Task: estimate the r²SCAN with spin-orbit coupling, by independent particles and with the shift to HSE06's gap, at long wavelengths result for Ba7Hf4O13(O2)2 (C2/c) (gap: HSE06, wavelength: 589, thickness: 500).
Answer: independent-particle refractive index with SOC in the long-wavelength limit 1.96 and zero-frequency IPA birefringence including spin–orbit interaction 0.012

Q: What does r²SCAN with spin-orbit coupling, by independent particles and with the shift to HSE06's gap, at long wavelengths give for BiTeSe (C2/m) (gap: HSE06, wavelength: 589, thickness: 500)?
A: The independent-particle refractive index with SOC in the long-wavelength limit is 4.67 and the zero-frequency IPA birefringence including spin–orbit interaction is 1.476.